Mg₂SeTe in R3m
functional: PBEsol on HSE06 bands with spin–orbit coupling
direction-averaged μe at 300 K: 320.9 cm²/(V s)
electron mobility perpendicular to the c axis at 300 K: 313.1 cm²/(V s)
μn (∥ c, T = 300 K): 336.4 cm²/(V s)
μn (∥ strain plane, avg., 300 K): 313.1 cm²/(V s)
electron mobility μe normal to the strain plane at 300 K: 336.4 cm²/(V s)
isotropically averaged hole mobility (T = 300 K): 36.63 cm²/(V s)

CaMgGe in F-43m
functional: PBEsol on HSE06 bands with spin–orbit coupling
direction-averaged μe at 300 K: 204.0 cm²/(V s)

Ca₂PtSe in R3̄m
functional: PBEsol on HSE06 bands with spin–orbit coupling
direction-averaged μe at 300 K: 299.4 cm²/(V s)
electron mobility perpendicular to the c axis at 300 K: 341.0 cm²/(V s)
μn (∥ c, T = 300 K): 216.0 cm²/(V s)
isotropically averaged hole mobility (T = 300 K): 90.04 cm²/(V s)
μh,ab (300 K): 57.30 cm²/(V s)
hole drift mobility μp (∥ c, T = 300 K): 155.5 cm²/(V s)

GeSi₃ in R3m, (0001) plane strained biaxially by +1.6%
functional: PBEsol on HSE06 bands with spin–orbit coupling
remark: doubtful
direction-averaged μe at 300 K: 803.1 cm²/(V s)
μn (∥ strain plane, avg., 300 K): 891.9 cm²/(V s)
electron mobility μe normal to the strain plane at 300 K: 625.4 cm²/(V s)
isotropically averaged hole mobility (T = 300 K): 1855 cm²/(V s)
300 K average hole mobility in the plane of the applied strain: 686.3 cm²/(V s)
hole mobility perpendicular to the strained plane at 300 K: 4193 cm²/(V s)

AlBN₂ in R3m, [11̄00]–[0001] shear strain: +1.5%
functional: PBEsol on HSE06 bands with spin–orbit coupling
direction-averaged μe at 300 K: 258.3 cm²/(V s)

3R-MoSe2 in R3m, -0.75% uniaxial strain along [11-20]
functional: PBEsol on HSE06 bands with spin–orbit coupling
direction-averaged μe at 300 K: 179.4 cm²/(V s)
electron mobility along the stress direction at 300 K: 164.6 cm²/(V s)
average electron mobility perpendicular to the stress at 300 K: 186.9 cm²/(V s)
isotropically averaged hole mobility (T = 300 K): 176.4 cm²/(V s)
μp (∥ stress, 300 K): 198.0 cm²/(V s)
experimental value: MoSe2 (P63/mmc): electron mobility = 15 cm²/(V s) (298 K, n-type)

CGe in R3̄m, (101̄0) plane strained biaxially by +3%
functional: PBEsol on HSE06 bands with spin–orbit coupling
direction-averaged μe at 300 K: 408.8 cm²/(V s)
μn (∥ strain plane, avg., 300 K): 468.9 cm²/(V s)
electron mobility μe normal to the strain plane at 300 K: 288.4 cm²/(V s)

GeMgN₂ in I4̄2d, (110) plane strained biaxially by -1.2%
functional: PBEsol on HSE06 bands with spin–orbit coupling
direction-averaged μe at 300 K: 714.9 cm²/(V s)
μn (∥ strain plane, avg., 300 K): 695.1 cm²/(V s)
electron mobility μe normal to the strain plane at 300 K: 754.4 cm²/(V s)
hole mobility perpendicular to the strained plane at 300 K: 49.91 cm²/(V s)

RbSe₂Ta in P6̄m2
functional: PBEsol on HSE06 bands with spin–orbit coupling
direction-averaged μe at 300 K: 86.21 cm²/(V s)
electron mobility perpendicular to the c axis at 300 K: 81.12 cm²/(V s)
μn (∥ c, T = 300 K): 96.41 cm²/(V s)
isotropically averaged hole mobility (T = 300 K): 169.0 cm²/(V s)
μh,ab (300 K): 195.7 cm²/(V s)
hole drift mobility μp (∥ c, T = 300 K): 115.6 cm²/(V s)

AlN₂Sc in P3m1, (112̄0) plane strained biaxially by +1%
functional: PBEsol on HSE06 bands with spin–orbit coupling
direction-averaged μe at 300 K: 69.30 cm²/(V s)
μn (∥ strain plane, avg., 300 K): 57.55 cm²/(V s)
electron mobility μe normal to the strain plane at 300 K: 92.79 cm²/(V s)

KNaMg2P2 in P4mm
functional: PBEsol on HSE06 bands with spin–orbit coupling
direction-averaged μe at 300 K: 128.0 cm²/(V s)
electron mobility perpendicular to the c axis at 300 K: 138.3 cm²/(V s)
μn (∥ c, T = 300 K): 107.4 cm²/(V s)

CaGeTe₂ in R3̄m
functional: PBEsol on HSE06 bands with spin–orbit coupling
direction-averaged μe at 300 K: 96.61 cm²/(V s)
electron mobility perpendicular to the c axis at 300 K: 127.1 cm²/(V s)
μn (∥ c, T = 300 K): 35.56 cm²/(V s)
isotropically averaged hole mobility (T = 300 K): 20.88 cm²/(V s)
μh,ab (300 K): 24.36 cm²/(V s)
hole drift mobility μp (∥ c, T = 300 K): 13.92 cm²/(V s)

HSi in R3̄m
functional: PBEsol on HSE06 bands with spin–orbit coupling
direction-averaged μe at 300 K: 138.9 cm²/(V s)
electron mobility perpendicular to the c axis at 300 K: 194.2 cm²/(V s)
μn (∥ c, T = 300 K): 28.34 cm²/(V s)
isotropically averaged hole mobility (T = 300 K): 128.6 cm²/(V s)
μh,ab (300 K): 192.7 cm²/(V s)
hole drift mobility μp (∥ c, T = 300 K): 0.252 cm²/(V s)

Li2Be2PAs in P4mm
functional: PBEsol on HSE06 bands with spin–orbit coupling
remark: doubtful
direction-averaged μe at 300 K: 241.6 cm²/(V s)
electron mobility perpendicular to the c axis at 300 K: 328.1 cm²/(V s)
μn (∥ c, T = 300 K): 68.66 cm²/(V s)
isotropically averaged hole mobility (T = 300 K): 116.5 cm²/(V s)
μh,ab (300 K): 140.1 cm²/(V s)
hole drift mobility μp (∥ c, T = 300 K): 69.33 cm²/(V s)

Al₂InN₃ in P3̄m1, at p = 12 GPa
functional: PBEsol on HSE06 bands with spin–orbit coupling
direction-averaged μe at 300 K: 496.4 cm²/(V s)
electron mobility perpendicular to the c axis at 300 K: 468.6 cm²/(V s)
μn (∥ c, T = 300 K): 552.2 cm²/(V s)
isotropically averaged hole mobility (T = 300 K): 53.48 cm²/(V s)
μh,ab (300 K): 36.83 cm²/(V s)
hole drift mobility μp (∥ c, T = 300 K): 86.79 cm²/(V s)

AlGaInN₃ in Cm, (010) plane strained biaxially by -0.8%
functional: PBEsol on HSE06 bands with spin–orbit coupling
direction-averaged μe at 300 K: 974.5 cm²/(V s)
μn (∥ strain plane, avg., 300 K): 963.9 cm²/(V s)
electron mobility μe normal to the strain plane at 300 K: 995.8 cm²/(V s)
isotropically averaged hole mobility (T = 300 K): 42.44 cm²/(V s)
300 K average hole mobility in the plane of the applied strain: 13.13 cm²/(V s)
hole mobility perpendicular to the strained plane at 300 K: 101.1 cm²/(V s)

AlBP2 in Pmn21
functional: PBEsol on HSE06 bands with spin–orbit coupling
direction-averaged μe at 300 K: 186.4 cm²/(V s)
isotropically averaged hole mobility (T = 300 K): 258.9 cm²/(V s)

rutile GeO2 in P42/mnm
functional: PBEsol on HSE06 bands with spin–orbit coupling
direction-averaged μe at 300 K: 428.6 cm²/(V s)
electron mobility perpendicular to the c axis at 300 K: 375.8 cm²/(V s)
μn (∥ c, T = 300 K): 534.3 cm²/(V s)
electron mobility along the stress direction at 300 K: 375.8 cm²/(V s)
average electron mobility perpendicular to the stress at 300 K: 455.0 cm²/(V s)

N₂ScY in Pmmn, (001) plane strained biaxially by -0.75%
functional: PBEsol on HSE06 bands with spin–orbit coupling
direction-averaged μe at 300 K: 603.2 cm²/(V s)
μn (∥ strain plane, avg., 300 K): 591.1 cm²/(V s)
electron mobility μe normal to the strain plane at 300 K: 627.4 cm²/(V s)
isotropically averaged hole mobility (T = 300 K): 248.5 cm²/(V s)
300 K average hole mobility in the plane of the applied strain: 272.8 cm²/(V s)
hole mobility perpendicular to the strained plane at 300 K: 199.9 cm²/(V s)

InAl2P2N in I-4m2
functional: PBEsol on HSE06 bands with spin–orbit coupling
direction-averaged μe at 300 K: 1675 cm²/(V s)
electron mobility perpendicular to the c axis at 300 K: 1393 cm²/(V s)
μn (∥ c, T = 300 K): 2239 cm²/(V s)
isotropically averaged hole mobility (T = 300 K): 117.2 cm²/(V s)
μh,ab (300 K): 141.8 cm²/(V s)
hole drift mobility μp (∥ c, T = 300 K): 68.02 cm²/(V s)

GeSi in P6̄m2, (0001) plane strained biaxially by +0.5%
functional: PBEsol on HSE06 bands with spin–orbit coupling
remark: doubtful
direction-averaged μe at 300 K: 209.2 cm²/(V s)
μn (∥ strain plane, avg., 300 K): 239.7 cm²/(V s)
electron mobility μe normal to the strain plane at 300 K: 148.2 cm²/(V s)
isotropically averaged hole mobility (T = 300 K): 4094 cm²/(V s)
300 K average hole mobility in the plane of the applied strain: 5188 cm²/(V s)

AlTe in R-3m
functional: PBEsol on HSE06 bands with spin–orbit coupling
direction-averaged μe at 300 K: 98.28 cm²/(V s)
electron mobility perpendicular to the c axis at 300 K: 80.17 cm²/(V s)
μn (∥ c, T = 300 K): 134.5 cm²/(V s)
μn (∥ strain plane, avg., 300 K): 80.17 cm²/(V s)
electron mobility μe normal to the strain plane at 300 K: 134.5 cm²/(V s)
isotropically averaged hole mobility (T = 300 K): 198.9 cm²/(V s)

Mg₃O₄Zn in C2/m, (010) plane strained biaxially by -0.8%
functional: PBEsol on HSE06 bands with spin–orbit coupling
direction-averaged μe at 300 K: 241.6 cm²/(V s)
μn (∥ strain plane, avg., 300 K): 247.2 cm²/(V s)
electron mobility μe normal to the strain plane at 300 K: 230.5 cm²/(V s)

Al₂GaInN₄ in Amm2, (001) plane strained biaxially by -1%
functional: PBEsol on HSE06 bands with spin–orbit coupling
direction-averaged μe at 300 K: 1017 cm²/(V s)
μn (∥ strain plane, avg., 300 K): 1035 cm²/(V s)
electron mobility μe normal to the strain plane at 300 K: 982.9 cm²/(V s)
isotropically averaged hole mobility (T = 300 K): 72.07 cm²/(V s)
300 K average hole mobility in the plane of the applied strain: 86.11 cm²/(V s)
hole mobility perpendicular to the strained plane at 300 K: 43.99 cm²/(V s)

AsRhTi in F4̄3m, +2% [111] uniaxial strain
functional: PBEsol on HSE06 bands with spin–orbit coupling
direction-averaged μe at 300 K: 103.6 cm²/(V s)
electron mobility along the stress direction at 300 K: 106.6 cm²/(V s)
average electron mobility perpendicular to the stress at 300 K: 102.1 cm²/(V s)

AsBaBeH in P3m1
functional: PBEsol on HSE06 bands with spin–orbit coupling
direction-averaged μe at 300 K: 40.26 cm²/(V s)
electron mobility perpendicular to the c axis at 300 K: 45.65 cm²/(V s)
μn (∥ c, T = 300 K): 29.48 cm²/(V s)
hole drift mobility μp (∥ c, T = 300 K): 26.24 cm²/(V s)

Al₂BP₃ in P3m1, (0001) plane strained biaxially by -1%
functional: PBEsol on HSE06 bands with spin–orbit coupling
direction-averaged μe at 300 K: 474.6 cm²/(V s)
μn (∥ strain plane, avg., 300 K): 401.4 cm²/(V s)
electron mobility μe normal to the strain plane at 300 K: 620.9 cm²/(V s)
isotropically averaged hole mobility (T = 300 K): 192.8 cm²/(V s)
300 K average hole mobility in the plane of the applied strain: 259.5 cm²/(V s)
hole mobility perpendicular to the strained plane at 300 K: 59.26 cm²/(V s)

C₃GeSi₃Sn in Cm, (010) plane strained biaxially by -0.5%
functional: PBEsol on HSE06 bands with spin–orbit coupling
direction-averaged μe at 300 K: 2030 cm²/(V s)
μn (∥ strain plane, avg., 300 K): 2172 cm²/(V s)
electron mobility μe normal to the strain plane at 300 K: 1746 cm²/(V s)
isotropically averaged hole mobility (T = 300 K): 545.7 cm²/(V s)
300 K average hole mobility in the plane of the applied strain: 790.9 cm²/(V s)

B₂GaInN₄ in I4̄2m, +1.6% [001] uniaxial strain
functional: PBEsol on HSE06 bands with spin–orbit coupling
direction-averaged μe at 300 K: 597.8 cm²/(V s)
electron mobility along the stress direction at 300 K: 634.0 cm²/(V s)
average electron mobility perpendicular to the stress at 300 K: 579.7 cm²/(V s)
isotropically averaged hole mobility (T = 300 K): 82.39 cm²/(V s)
μp (∥ stress, 300 K): 80.64 cm²/(V s)
mean transverse hole mobility μh (⊥ loading axis, T = 300 K): 83.27 cm²/(V s)

AuLiMgZr in F4̄3m
functional: PBEsol on HSE06 bands with spin–orbit coupling
direction-averaged μe at 300 K: 273.3 cm²/(V s)
isotropically averaged hole mobility (T = 300 K): 581.8 cm²/(V s)

Al₂Ga₂N₃P in Cmm2
functional: PBEsol on HSE06 bands with spin–orbit coupling
direction-averaged μe at 300 K: 872.0 cm²/(V s)
isotropically averaged hole mobility (T = 300 K): 115.8 cm²/(V s)

CaAg2Te2 in P-3m1
functional: PBEsol on HSE06 bands with spin–orbit coupling
direction-averaged μe at 300 K: 455.3 cm²/(V s)
electron mobility perpendicular to the c axis at 300 K: 411.6 cm²/(V s)
μn (∥ c, T = 300 K): 542.6 cm²/(V s)
isotropically averaged hole mobility (T = 300 K): 107.8 cm²/(V s)
μh,ab (300 K): 121.6 cm²/(V s)
hole drift mobility μp (∥ c, T = 300 K): 80.04 cm²/(V s)